Task: estimate the OFR2 result for zirconium replacing calcium in CaLaAl$_{2}$Si$_{2}$ (space group P$\bar{3}$m1, No. 164) (1 in 4).
Answer: substitution energy 0.15 eV